Formula & Case & Theory & Remark & Core-level Si 2p3/2 binding energy (from the vacuum level of the adsorbate-free surface, calibrated to one measured line) [eV] & Core-level Si 2p3/2 binding-energy shift (relative to the substrate's own line) [eV] \\
\hline
dimerized (100) face of Si0.5Ge0.5, each dimer carrying OH on its silicon atom and H on its germanium atom, with the OH groups zigzagging from side to side along the row & surface Si atom (bonded to O, Si and Ge, and to C of the adsorbate; 1.4 Å below the adsorbate-free surface's top heavy atom) beside reacted ZnEt2 (split into C2H5Zn (on Ge and O) and C2H5 (on Si)), coverage 0.82 per nm² & HSE06 ΔSCF on r2SCAN+rVV10 geometries & its lab check passed, but had no case like this; one random arrangement of the alloy; other products may be lower & 104.89 & 1.15 \\